Computed values

YSc5N6 (space group C2/m) by DFT (r2SCAN) -> bulk modulus K 203 GPa
K2BeSiS4 (space group P2/c) by DFT (r2SCAN) -> bulk modulus K 21 GPa
orthorhombic Al4Cd2S7 (space group Fmm2) by r2SCAN+rVV10 -> bulk modulus K 41 GPa
trigonal BaCu2GeSe4 (space group P3121) by DFT (r2SCAN) -> bulk modulus K 51 GPa
monoclinic SbTe5 (space group P2/m) by r2SCAN+rVV10 -> bulk modulus K 44 GPa
orthorhombic B6ErHoOs (space group Pbam) by DFT (LDA) -> bulk modulus K 242 GPa
trigonal Ba8O48RuTa15 (space group P312) by DFT (r2SCAN) -> bulk modulus K 97 GPa
tetragonal BaI4Mg (space group I41/a) by r2SCAN+rVV10 -> bulk modulus K 23 GPa
AuCrS2 (space group R-3m) by r2SCAN+rVV10 -> bulk modulus K 92 GPa
tetragonal BaO4RbTa (space group P4/nmm) by r2SCAN+rVV10 -> bulk modulus K 100 GPa
tetragonal CuGaGeP4Si (space group I-4) by r2SCAN+rVV10 -> bulk modulus K 99 GPa
Hf3CuBe5 (space group P-62m) by DFT (r2SCAN) -> bulk modulus K 134 GPa